Simulation summary

CdAl4P4Se [R3m], neutral P vacancy (site 3 of 4), 40-atom cell by DD-r²SCANH => calculated occupied-unoccupied gap 0.000 eV